Calculated properties

## trigonal VSnGe (P3<sub>2</sub>12)
PBEsol results
ΔE<sub>mix</sub> vs. P6222 VGe<sub>2</sub> and P6222 VSn<sub>2</sub>: 51.52 meV atom⁻¹
Hill-averaged Poisson ratio: 0.246
speed of sound (longitudinal, polycrystalline): 5.289 km s⁻¹
transverse sound velocity v<sub>t</sub> of the polycrystalline aggregate: 3.069 km s⁻¹
Θ<sub>D</sub> (elastic): 396.9 K